[BLYP] InAlZn₂P₂S₂ (space group R3m), superlattice period 2 + 2: mean electron mass = 0.13 m_e
[GGA-PBEsol] cubic AlLaO3 (space group Pm-3m): mean electron mass = 0.54 m_e